DFT results

As2 O3 Zr3 in Cmcm, #63 | B3PW91 | calculated lowest direct band-gap energy E_dir 1.202 eV
Ag2 La1 P2 Sr1 in P3̄m1, #164 | vdW-DF2 (remark: doubtful: it includes the strain energy of another functional's geometry) | enthalpy of formation -0.74 eV/atom
HgZnSeS in Cc, +1.2% uniaxial strain along [010] | HSE | unit-cell edge length a 8.234 Å | lattice constant b 8.328 Å | c-axis lattice parameter 7.004 Å | D_calc 6.407 g/cm^3 | nearest-neighbor distance averaged over all atoms 2.440 Å | shortest Hg–neighbor distance in the first coordination shell 2.572 Å
ordered SrSe₀.₅S₀.₅ in P4/mmm, #123 | HSE | calculated band gap 3.26 eV
Ge1 O4 Zr1 in Cmmm, #65, +1.6% biaxial strain in the (010) plane, other dimensions held | GGA-PBEsol | E(ε) − E(0) 10.91 meV/atom | average in-plane normal stress (+ tensile, − compressive) 9.793 GPa
ordered GeSe₀.₅Te₀.₅ in I4̄2d, #122 | GGA-PBEsol (remark: without LO-TO splitting) | highest-frequency Γ mode without LO–TO splitting 182 cm^-1
Hf1 Sn1 Ti1 in I4mm, #107 | LDA | calculated band gap 0.00 eV
Ir2As2TeSe in P21 | rev-vdW-DF2 | enthalpy of formation -0.36 eV/atom
Hf1 Ti2 in P6/mmm, #191, on the lattice of HfZr2 | r2SCAN+SOC | density of electronic states g(E) within roughly 0.2 eV on either side of the Fermi level 0.977 states/eV per atom | mean magnitude of the group velocity on the Fermi surface 1.799 10⁵ m/s
K2CdZrO4 in I-4, on the lattice of K2CdTiO4 | r2SCAN+D3(BJ)-ATM | εs 7.9
SrPbHf2O6 in Imm2 | r²SCAN | hole effective mass mh* harmonically averaged over directions 1.847 m_e
Al4 Nb5 Ti1 W2 in I4mm, #107 | r²SCAN | density of electronic states g(E) within roughly 0.4 eV on either side of the Fermi level 0.680 states/eV per atom
Ca2 F6 Hg1 in Immm, #71, +1.2% biaxial strain in the (001) plane | GGA-PBEsol | calculated band gap 3.06 eV
Ir2 Sm1 Sn2 in I4/mmm, #139 | TM | net magnetization 1.16 μ_B/atom
Ir1 Pt2 V3 in C2/m, #12 | HSE | enthalpy of formation -0.66 eV/atom
Ac1 Na1 Se2 Sr2 Te2 in P2/m, #10, +1% uniaxial strain along [010] | GGA-PBEsol (remark: without LO-TO splitting) | highest-frequency Γ mode without LO–TO splitting 174 cm^-1